formula & system & method & remark & square of the thickness-mode electromechanical coupling factor k$_{t}$ [%] \\
\hline
wurtzite GaN with Mg on 25% of the cation sites and Nb on 12.5% of the cation sites & stress-free, one quasi-random Ga30Mg12Nb6N48 cell & r2SCAN & not checked against measurements & 4.5 \\
wurtzite AlN alloyed with Zn and Zr at 16.7% and 16.7% of the cation sites, respectively & (0001) film, equibiaxial strain +3%, one SQS realization, cell contents Al$_{32}$Zn$_{8}$Zr$_{8}$N$_{48}$ & r2SCAN+rVV10 & this method missed its lab check & 23.1 \\
wurtzite AlN:O with 12.5% anion-site substitution and 4.17% of cation sites vacant for charge compensation & Al$_{46}$N$_{42}$O$_{6}$ periodic cell, no epitaxial constraint, relaxed lattice & PBEsol & the same calculation in r2SCAN+rVV10 missed its lab check & 7.2 \\
P6_3mc GaN & σ = 0 & LDA & not checked against measurements & 1.7 \\
wurtzite AlN alloyed with B and Gd at 8.33% and 8.33% of the cation sites, respectively & relaxed lattice parameters and positions (zero stress), one Al$_{40}$B$_{4}$Gd$_{4}$N$_{48}$ SQS, no configurational averaging & PBEsol & the same calculation in r2SCAN+rVV10 missed its lab check & 9.3 \\
B-doped wurtzite GaN with B on 25% of cation sites & relaxed lattice parameters and positions (zero stress), one Ga$_{36}$B$_{12}$N$_{48}$ SQS, no configurational averaging & r2SCAN+rVV10 & not checked against measurements & 0.0 \\